| Formula | Space group | System | Method | Result |
|---|---|---|---|---|
| monoclinic LiAlV₄O₆ | C2/m, monoclinic | transition: Néel | r2SCAN+U fit to orders, mean field | mean-field Néel temperature by the fit to orders 893 K |
| orthorhombic CoCl₂·2H₂O | Immm, orthorhombic | transition: Néel | r2SCAN fit to orders, mean field | mean-field Néel temperature by the fit to orders 370 K |
| SrMn2P2 | I4/mmm | transition: Néel | r2SCAN fit to orders, mean field | mean-field Néel temperature by the fit to orders 1630 K |
| calcite-type FeBO3 | R-3c | transition: Néel | r2SCAN+U fit to orders | mean-field Néel temperature by the fit to orders 413 K; Curie-Weiss temperature by the fit to orders -460 K; magnon bandwidth by the fit to orders 43 meV; magnon speed by the fit to orders 15.9 km/s |